Simulation summary

formula & space group & functional & result \\
\hline
IrAsP & P21/c & r2SCAN + spin-orbit coupling & r²SCAN bandgap including SOC 0.91 eV \\
CuIn$_{2}$ & Fddd & r²SCAN & ratio of absorption cross-section to particle volume for a small sphere suspended in water at wavelengths of 400 to 700 nm 6.8 μm²/μm³; ratio of absorption cross-section to particle volume for a small sphere suspended in water at wavelengths of 700 to 1350 nm 2.0 μm²/μm³ \\
AgSbSn$_{2}$Te$_{4}$ & P2/m & r2SCAN+rVV10 & 11 component of the elastic stiffness tensor in Voigt notation 82.7 GPa; 12 component of the elastic stiffness tensor in Voigt notation 34.6 GPa; 13 component of the elastic stiffness tensor in Voigt notation 40.5 GPa; 22 component of the elastic stiffness tensor in Voigt notation 79.2 GPa; 23 component of the elastic stiffness tensor in Voigt notation 44.6 GPa; 33 component of the elastic stiffness tensor in Voigt notation 68.7 GPa \\
Br$_{6}$InPbRb & P-31c & r2SCAN+rVV10 & average net Bader charge per Rb atom 0.86 e; average net Bader charge per Pb atom 1.21 e; average net Bader charge per In atom 1.55 e; average net Bader charge per Br atom -0.60 e \\
Mg$_{5}$PdRh$_{2}$ & Pbam & r²SCAN & product of resistivity and electron mean free path along the least favourable axis 19.1 ×10⁻¹⁶ Ω m² \\
Na$_{2}$O$_{7}$Si$_{2}$Zn$_{2}$ & Ama2 & r²SCAN & r2SCAN gap without SOC 4.06 eV \\
CoO$_{5}$SrTe & C2/c & r2SCAN+U shifted to the HSE06 gap & refractive index at 16° from [001] at a wavelength of 589 nm 1.90; index of refraction at 38° to the a-axis for a wavelength of 589 nm 1.94; index of refraction for b-polarized light (589 nm) 1.96 \\
Cr$_{2}$K$_{2}$O$_{7}$ & C2/c & r2SCAN + spin-orbit coupling & valence-band spin-splitting energy 0.00 meV; linear-in-k valence-band spin-splitting parameter 0.00 eV Å; spin splitting of the conduction band 0.00 meV; coefficient α of the linear-in-k spin splitting in the conduction band 0.00 eV Å \\
Fe$_{2}$O$_{9}$RhSr$_{3}$ & P4/mmm & r2SCAN+U & real permittivity ε′ at 633 nm 0.93; imaginary permittivity ε″ at 633 nm 8.4 \\
Cu$_{3}$HfTi & P4/nmm & r²SCAN & magnitude of the Ti quadrupole coupling constant 12.9 MHz; highest pure quadrupole resonance frequency of titanium 2.77 MHz \\
C$_{10}$H$_{10}$CuN$_{6}$O$_{6}$ & P-1 & r2SCAN+rVV10 & CBM effective mass 36.00 m_e \\
LaMgCu4Al2 & R-3m & r²SCAN & real permittivity ε′ at 633 nm -2.9; imaginary permittivity ε″ at 633 nm 12 \\
GaPtTh & P-62m & r²SCAN & spectral reflectance R(λ) at 450 nm 51 %; spectral reflectance R(λ) at 550 nm 55 %; spectral reflectance R(λ) at 633 nm 58 %; spectral reflectance R(λ) at 650 nm 59 % \\
AlCa$_{2}$Pd$_{4}$Si$_{3}$ & P-4m2 & r²SCAN & average net Bader charge per Ca atom 1.42 e; average net Bader charge per Pd atom -1.29 e; average net Bader charge per Al atom 1.68 e; average net Bader charge per Si atom 0.21 e \\
F$_{6}$MgPt & R-3 & r²SCAN & 11 component of the elastic stiffness tensor in Voigt notation 65.3 GPa; 12 component of the elastic stiffness tensor in Voigt notation 0.9 GPa; 13 component of the elastic stiffness tensor in Voigt notation 34.3 GPa; 33 component of the elastic stiffness tensor in Voigt notation 91.1 GPa; 44 component of the elastic stiffness tensor in Voigt notation 51.0 GPa; 14 component of the elastic stiffness tensor in Voigt notation -22.9 GPa \\
C$_{14}$H$_{14}$F$_{3}$NO$_{3}$ & P-1 & r2SCAN+rVV10 & effective hole mass along a direction 5° from the a axis 4.3 m_e; hole effective mass at 11° from the normal to the ab plane 35 m_e \\
Au$_{4}$RuSc$_{5}$ & P4/mmm & r²SCAN & enthalpy of formation -0.8 eV per atom \\
LaCuF5 & C2/c & HSE & calculated smallest valence-to-conduction band separation at the same k-point 4.87 eV \\
Br$_{6}$PbSbTl & P-31c & r2SCAN+rVV10 & V/N 37 Å3/atom \\
CoGa$_{3}$Sn$_{2}$Y$_{3}$ & P-62m & r²SCAN & elastic shear modulus 43.3 GPa; E 108 GPa; Poisson's ratio (μ) 0.25; density 6.63 g/cc; bulk modulus (K) 70.1 GPa; universal anisotropic index 0.92 \\
BCoF$_{5}$ & C2/c & HSE & calculated smallest valence-to-conduction band separation at the same k-point 5.04 eV \\
SrNi2S3 & P41212 & r²SCAN & enthalpy of formation -1.1 eV per atom \\
Ag$_{2}$CrF$_{8}$H$_{2}$ & C2/m & r2SCAN+U & nearest-neighbour H–F distance 0.98 angstrom; nearest-neighbour Cr–F distance 1.89 angstrom; nearest-neighbour Ag–F distance 2.35 angstrom \\
C$_{3}$Ta$_{4}$ & R3m & r²SCAN & mean interband ε″ (800–2500 nm) 46 \\